DFT results

GaCu₂BaS₄ [I4̄2m, #121] | PET-OMAD-S (machine-learned potential) | incompressibility: 64 GPa
FeCu2Al4 [I4/mmm] | MACE-MPA-0 (machine-learned potential) | incompressibility: 125 GPa
ZnCd₂S₂Te [Imm2, #44] | Stillinger-Weber (force field) | incompressibility: 65 GPa
Mo₈WNb₂ [C2/m, #12] | PBEsol | incompressibility: 265 GPa
ordered VMoSi₃.₅Ge₀.₅ [Cm, #8] | r2SCAN | incompressibility: 196 GPa
MoNb₃N₄ [Amm2, #38] | MACE-MPA-0 (machine-learned potential) | incompressibility: 398 GPa
TiNb2Mo5 [I4/mmm] | HSE06 | incompressibility: 237 GPa
Ru₄Ca₄B₃C [I4mm, #107] | r2SCAN (remark: doubtful) | incompressibility: 47 GPa
Ta2NbWC2 [P3m1] | PET-OMat-S (machine-learned potential) | incompressibility: 243 GPa
Sn₂BeMgAs₄ [I4̄, #82] | PBEsol | incompressibility: 59 GPa
In₄CuMn₃ [I4/mmm, #139] | PBEsol (remark: not the ground state) | incompressibility: 94 GPa
Zr₃Se₂ [I4/mmm, #139] | PET-MAD-S 1.6 (machine-learned potential) | incompressibility: 74 GPa